When GeSb₂S₂Te₂ (space group R3m, No. 160) is calculated with LDA (remark: doubtful: the gap is so narrow that the bands may be inverted), the directionally averaged hole effective mass (harmonic mean) is 0.073 m_0.

We ran r2SCAN+D3(BJ) on an isolated sheet of MoSeTe (space group P3̄m1, No. 164) (4-layer-thick film) and found that its directionally averaged hole effective mass (harmonic mean) is 0.808 m_0.

When an isolated sheet of ScHO₂ (space group Cmc2₁, No. 36) (2-layer-thick film) is calculated with rev-vdW-DF2, the directionally averaged hole effective mass (harmonic mean) is 0.767 m_0.

When Na₃I₂Br (space group P6̄m2, No. 187) is calculated with PBE+D3(BJ), the directionally averaged hole effective mass (harmonic mean) is 0.863 m_0.

When InGaAl₂O₆ (space group R3, No. 146) is calculated with PBE+D3(BJ) (remark: doubtful), the directionally averaged hole effective mass (harmonic mean) is 2.034 m_0.

When an isolated sheet of BiSbTe₃ (space group Cm, No. 8) (layer number N = 1) is calculated with r2SCAN+D4, the directionally averaged hole effective mass (harmonic mean) is 0.446 m_0.

When an isolated sheet of epsilon-InSe (3-layer-thick film) is calculated with optB88-vdW, the directionally averaged hole effective mass (harmonic mean) is 1.539 m_0.

When an isolated sheet of ZrPI (space group P3m1, No. 156) (layer number N = 1) is calculated with LDA, the directionally averaged hole effective mass (harmonic mean) is 0.310 m_0.

We ran PBEsol on Sc2AlGaO6 (space group R3) (remark: doubtful) and found that its directionally averaged hole effective mass (harmonic mean) is 1.074 m_0.

When Cs2SnGeBr6 (space group P4/mmm) is calculated with PBE+D3 (remark: doubtful: the gap is so narrow that the bands may be inverted), the directionally averaged hole effective mass (harmonic mean) is 0.043 m_0.

We ran PBE+D3 on InOCl (space group Pmmn, No. 59) and found that its directionally averaged hole effective mass (harmonic mean) is 1.401 m_0.

We ran LDA on a sheet of 4H-CdI2 (space group P63mc) (3 layers) and found that its directionally averaged hole effective mass (harmonic mean) is 0.555 m_0.

When MgCdZn₂O₄ (space group Amm2, No. 38) is calculated with vdW-DF-cx, the directionally averaged hole effective mass (harmonic mean) is 0.532 m_0.

When Hf₂S₃Se (space group Cm, No. 8) is calculated with rVV10, the directionally averaged hole effective mass (harmonic mean) is 0.382 m_0.

When Ga₄Al₂SbPAs₄ (space group C2, No. 5) is calculated with PBE, the directionally averaged hole effective mass (harmonic mean) is 0.137 m_0.

When Bi₃GaO₆ (space group R3, No. 146) is calculated with PBE (remark: doubtful), the directionally averaged hole effective mass (harmonic mean) is 1.130 m_0.